When Al on Ga's site next to Mg on Ga's site in beta-Ga2O3 (C2/m) (charge 0, spin 1/2, on the Ga site with 6 O at a mean 2.00 Å and the Ga site with 6 O at a mean 2.00 Å, about C1 symmetry, nucleus: O with 2 Ga at 1.86 Å and 1 Al at 1.88 Å, 2.65 Å from the atom with the most spin) is calculated with PBEsol on HSE06 geometries, the ¹⁷O isotropic hyperfine coupling constant is -6.93 MHz, the anisotropic part b of the ¹⁷O hyperfine interaction (A∥ = a$_{iso}$ + 2b) is -13.1 MHz, the ¹⁷O NQCC is 4.98 MHz and the local spin population from Voronoi analysis is 0.082 electrons.
When a Ga atom (bonded to 5 O; to 6 O without the defect; 2.85 Å from the defect) at an O vacancy holding two H (charge +2; as one H on metal and a hydroxyl; the missing O was bonded to 1 In and 2 Ga; nearest metals Ga at 1.8 Å, Ga at 1.9 Å, In at 2.3 Å, Ga at 3.1 Å and Ga at 3.3 Å) in a-InGaO (In:Ga = 1:5) is calculated with HSE06 on r²SCAN geometries (remark: such values missed their lab check; a learned potential made the glass), the nuclear quadrupole coupling constant C_Q of ⁷¹Ga is 31.3 MHz.
When randomly distributed C interstitials in cubic cobalt disilicide (Fm$\bar{3}$m, cubic) (12.1 per 100 lattice sites, begun on the site that a DFT search chose, begun with parallel moments) is calculated with DFT (PBEsol) (remark: the interstitials may not be on their most stable site; many defects may have changed form on relaxing; some light atoms bonded to each other; not fully relaxed), the calculated density is 4.86 g cm⁻³ and the volume change relative to the perfect crystal with the same number of lattice sites (uncertainty at least 0.5 percentage points) is 8.6 %.
When the silicon-carbon pair (SiAl–CO) in α-alumina (Q = +1, S = 1, ~C1) is calculated with r²SCAN on HSE06 geometries (remark: such values missed their lab check; not corrected for spin contamination), the D$_{SS}$ is 22368 MHz and the unsigned ZFS E value (electron spin dipolar term only) is 187 MHz.
When the band of the Si-N stretch of NH2 bonded to Si (2 modes per cell) at the reacting site after the step N-H* + SiPh(OMe)3 → N-SiPh(OMe)2* + MeOH on β-Si3N4(0001) with 6.0 NH2 and 6.0 NH per nm² (1.5 nm² cell) is calculated with DFT (PBEsol) (remark: not checked against measurements; the product may have lower forms), the I$_{IR}$ per cell (E ⊥ surface) is 21 km/mol.
We ran r2SCAN meta-GGA on the vacancy-nitrogen pair (VC–NC) in 4H-silicon carbide (hk configuration on C sites, total magnetic moment 1 μ_B for q = +2 and 0 μ_B for q = +1) (remark: the pair isn't bound at some charges; this method missed its lab check) and found that its ε(2+/1+) − E$_{v}$ is 0.98 eV and its E$_{c}$ − ε(2+/1+) is 1.63 eV.
When the reaction Co(Me-amd)2* → Co(CH3NC(CH3)NCH2)(Me-amd)* + H* on Co/Si-terminated CoSi(100) precovered with 2.6 N(CH3)2 per nm² (1.56 nm² cell, Me-amd: N,N'-dimethylacetamidinate) is calculated with harmonic transition-state theory on rev-vdW-DF2 (remark: this method missed its lab check on clean surfaces' barriers; may be too fast, as any rise to the separated fragments isn't counted), the 200 °C forward rate constant, log10(k/s⁻¹) is 4.3, the 300 °C forward rate constant, log10(k/s⁻¹) is 6.0, the 400 °C forward rate constant, log10(k/s⁻¹) is 7.1 and the log10 of the reactive sticking coefficient at 300 °C, neglecting site blocking by the layer is 0.0.
We ran HSE06 on r²SCAN geometries on an In atom (neighbours O at 2.13, 2.16, 2.19, 2.21 and 2.28 Å; H at 1.97 Å; nearest metal In at 3.23 Å; 1.97 Å from the defect) at an O vacancy holding one H (charge +1; as H on metal; the missing O was bonded to 4 In; nearest metals In at 2.2 Å, In at 2.3 Å, In at 2.3 Å, In at 2.4 Å and In at 3.6 Å) in amorphous In-Ga oxide (In:Ga = 3:1) (remark: such values missed their lab check, which had only other elements; a learned potential made the glass; the sign means little, as η is near 1) and found that its ¹¹⁵In quadrupolar coupling constant C_Q is -109 MHz and its EFG asymmetry parameter η is 0.90.
When the activated complex in the gas-phase protolytic reaction between Ti(OH)I$_{3}$ and H$_{2}$O that yields Ti(OH)$_{2}$I$_{2}$ and HI (singlet reaction channel) is calculated with ωB97X-D3(BJ), the r(Ti–I) for the bond being broken is 3.30 Å, the MBO of the breaking Ti–I bond is 0.30, the r(H–O) for the bond being broken is 1.30 Å, the MBO of the breaking H–O bond is 0.29, the d(Ti–O) of the forming bond is 1.89 Å and the MBO(Ti···O) for the bond being formed is 0.77.
We ran harmonic transition-state theory on r²SCAN+rVV10//rev-vdW-DF2 on Al(CH$_{3}$)$_{2}$* + RhCl(CO)$_{2}$* → Al(CH$_{3}$)$_{2}$Cl* + Rh(CO)$_{2}$* on Rh(111) (remark: the same calculation in rev-vdW-DF2 missed its lab check on barriers; a ligand is bound by another atom than usual; the slab's lower magnetic state isn't used) and found that its base-10 logarithm of the per-site reverse rate constant in s⁻¹ at 300 °C and unit coverages is 8.9.
When an O atom (bonded to 1 Ga and 2 Zn; 3.31 Å from the defect) at an O vacancy (charge 0; the missing O was bonded to 3 Ga and 1 Zn; nearest metals Ga at 1.4 Å, Ga at 1.8 Å, Ga at 2.4 Å, Zn at 2.5 Å and Ga at 3.7 Å) in amorphous In-Ga-Zn oxide (In:Ga:Zn = 1:4:1) is calculated with r2SCAN meta-GGA (remark: not checked against measurements; a learned potential made the glass; with the core hole its sign may differ), the ΔE$_{B}$(O 1s, initial state) with respect to the pristine-film O average is -0.84 eV and the initial-state chemical shift of the O 1s XPS binding energy from the same atom's defect-free value is 0.00 eV.
When the gas-phase dissociative ionization e⁻ + Hf(OMe)4(thf) → Hf(OMe)3(thf) + OCH3⁺ (rearranged) + 2 e⁻ (thf: tetrahydrofuran) is calculated with B2GP-PLYP-D3(BJ)//ωB97X-D3(BJ) (remark: not checked against measurements), the thermodynamic energy threshold E$_{thr}$ at 0 K is 12.35 eV.